Simulation summary

Zr (0001)/NbBO<sub>4</sub> (100) Schottky contact by r2SCAN+rVV10 with HSE06 band edges (remark: this method failed a lab check: a barrier's change between two metals on one substrate) => n-type SBH 0.437 eV, p-type SBH 3.87 eV
Ag(001) on YF3(001) (β-YF3 structure) by r2SCAN+rVV10 with HSE06 band edges => n-type SBH 4.23 eV